| Crystal | Space group | Case | Method | Remark | Result |
|---|---|---|---|---|---|
| quartz (SiO2) | #154 | complex of a carbon-for-oxygen substitution and the potassium interstitial, net spin 1 μB at charge +2 and 2 μB at charge +1, in a metastable form at charge +1 | HSE06 | it has rearranged away from the named sites; a lower electronic state was found; such values missed their lab check | relaxation energy (charge +2, from the geometry of charge +1) 2.33 eV; relaxation energy (charge +1, from the geometry of charge +2) 4.57 eV |
| m-ZrO2 | - | gallium-for-zirconium substitution, net spin 2 μB at charge +1 and 1 μB at charge 0, in a metastable form at charge 0 | HISS | the same atoms are lower as another defect; from an extrapolated curve; such values missed their lab check | relaxation energy (charge +1, from the geometry of charge 0) 1.58 eV; Huang Rhys factor (charge +1, from the geometry of charge 0) 50 |
| monoclinic HfO2 | #14 | complex of a tungsten-for-hafnium substitution and a vacant oxygen site, on the O site with 4 Hf neighbours at a mean 2.20 Å, net spin 1 μB at charge +1 and 2 μB at charge 0 | DD-r2SCAN | such values missed their lab check | relaxation energy (charge +1, from the geometry of charge 0) 0.88 eV; Huang Rhys factor (charge +1, from the geometry of charge 0) 20; effective phonon energy (charge +1, along the +1/0 configuration coordinate) 36 meV; relaxation energy (charge 0, from the geometry of charge +1) 0.88 eV; Huang Rhys factor (charge 0, from the geometry of charge +1) 21; effective phonon energy (charge 0, along the +1/0 configuration coordinate) 35 meV |
| zinc-blende ZnSe | - | vacant zinc site, net spin 0 μB at charge 0 and 1 μB at charge -1, in a metastable form at charge -1 | DD-r2SCAN | such values missed their lab check | relaxation energy (charge -1, from the geometry of charge 0) 2.06 eV |
| diamond cubic Si | Fd-3m | Au on Si's site next to interstitial vanadium (V, which isn't a vacancy), net spin 2 μB at charge 0 and 3 μB at charge -1 | HISS | such values missed their lab check | relaxation energy (charge 0, from the geometry of charge -1) 0.14 eV; Huang Rhys factor (charge 0, from the geometry of charge -1) 7.3; effective phonon energy (charge 0, along the 0/-1 configuration coordinate) 20 meV; relaxation energy (charge -1, from the geometry of charge 0) 0.14 eV; Huang Rhys factor (charge -1, from the geometry of charge 0) 6.9; effective phonon energy (charge -1, along the 0/-1 configuration coordinate) 21 meV |
| 4H-SiC | P63mc | As on Si's site next to vanadium (V, which isn't a vacancy) on Si's site, on the hexagonal site of Si and the quasi-cubic site of Si, net spin 1 μB at charge +1 and 2 μB at charge 0 | DD-r2SCAN | such values missed their lab check | relaxation energy (charge +1, from the geometry of charge 0) 0.38 eV; Huang Rhys factor (charge +1, from the geometry of charge 0) 4.5; effective phonon energy (charge +1, along the +1/0 configuration coordinate) 77 meV; relaxation energy (charge 0, from the geometry of charge +1) 0.38 eV; Huang Rhys factor (charge 0, from the geometry of charge +1) 4.5; effective phonon energy (charge 0, along the +1/0 configuration coordinate) 75 meV |
| α-quartz GeO2 | P3121 | vacancy of Ge, net spin 0 μB at charge 0 and 1 μB at charge -1, in a metastable form at charge -1 | HSE06 | one charge is never the lowest (negative U); such values missed their lab check | relaxation energy (charge 0, from the geometry of charge -1) 1.87 eV; Huang Rhys factor (charge 0, from the geometry of charge -1) 82; effective phonon energy (charge 0, along the 0/-1 configuration coordinate) 20 meV; effective phonon energy (charge -1, along the 0/-1 configuration coordinate) 17 meV; emission width at 0 K (hole capture at charge -1) 0.51 eV |
| α-Al2O3 | #167 | complex of a carbon-for-oxygen substitution and the hydrogen interstitial, net spin 1 μB at charge -2 and 0 μB at charge -3 | DD-r2SCAN | one charge is never the lowest (negative U); the pair isn't bound at some charges; such values missed their lab check | relaxation energy (charge -2, from the geometry of charge -3) 2.34 eV; Huang Rhys factor (charge -2, from the geometry of charge -3) 41; effective phonon energy (charge -2, along the -2/-3 configuration coordinate) 52 meV; relaxation energy (charge -3, from the geometry of charge -2) 2.61 eV; Huang Rhys factor (charge -3, from the geometry of charge -2) 47; effective phonon energy (charge -3, along the -2/-3 configuration coordinate) 51 meV |